First-principles data

Task: estimate the BEEF-vdW result for Ru2Ni2VSi3 (P-4m2, no. 115).
Answer: density of states within about 0.4 eV of the Fermi energy 0.628 states/eV per atom

Task: estimate the r2SCAN meta-GGA result for Bi substituting for Sn in Au3SnSb2 (I4/mmm) (1 in 5).
Answer: substitution energy E_sub 0.21 eV

Task: estimate the HSE06 hybrid DFT result for the Cu_In defect in VInO4-V (1-in-4 replacement).
Answer: substitution energy E_sub 4.22 eV

Q: What does r²SCAN+rVV10 give for Zn3HgSTe3 (Amm2, no. 38)?
A: The calculated direct gap E_g,dir is 0.501 eV.